First-principles data

HSE gives Co on In's site in bixbyite In2O3 (space group Ia-3) (charge -1, spin 3/2, on the In site with 6 O at a mean 2.19 Å, about C2 symmetry, nucleus: Co with 6 O at 2.09 to 2.24 Å, part of the defect and with the most spin) (remark: transition-metal guests' couplings missed their lab check; the orbital term is left out, and may be large) a one-third of the trace of the ⁵⁹Co hyperfine tensor of -164 MHz and an anisotropic ⁵⁹Co hyperfine parameter b (A∥ = a + 2b) of -8.57 MHz.
PBEsol on HSE06 geometries gives Be on the Si site adjacent to P on the C site in 4H-silicon carbide (4H polytype, charge 0, spin 1/2, on the hexagonal site of Si and the quasi-cubic site of C, about C1 symmetry, nucleus: Si with 4 C at 1.86 to 1.90 Å, 4.56 Å from the atom with the most spin) (remark: the isotropic part lacks core polarization) an isotropic hyperfine interaction with the ²⁹Si nucleus of -10.2 MHz and a b(²⁹Si) (A∥ = a + 2b) of -2.60 MHz.
r2SCAN with half a core hole predicts that an O atom (of a hydroxyl; neighbours Zn at 2.07 Å (which has 4 O), In at 2.12 Å (5 O); H at 0.974 Å; 0.97 Å from the defect) at interstitial H (charge +1; as a hydroxyl; nearest metals Zn at 2.4 Å, Zn at 2.5 Å, In at 2.6 Å, Ga at 2.6 Å and In at 2.7 Å) in amorphous In-Ga-Zn oxide (In:Ga:Zn = 1:3:2) (remark: such values missed their lab check; a learned potential made the glass) has an O K-edge absorption onset shift relative to the same atom without the defect of 1.46 eV and an E_centroid(with defect) − E_centroid(without defect) for the same atom's O K-edge absorption of 0.70 eV.
HSE gives Cd on the Ga site adjacent to a F interstitial in gallium nitride (charge -1, spin 1/2, about C1 symmetry, nucleus: Ga with 4 N at 1.96 to 2.02 Å and 1 F at 1.99 Å, 2.02 Å from the atom with the most spin) (remark: the isotropic part lacks core polarization) an isotropic hf interaction constant a of ⁶⁹Ga of -62.0 MHz and a ⁶⁹Ga anisotropic hyperfine parameter b (A∥ = a + 2b) of -1.51 MHz.